DFT results

Task: estimate the GGA-PBEsol result for BaClPSr (P3m1, No. 156) (remark: without LO-TO splitting).
Answer: ω_max(Γ) 239 1/cm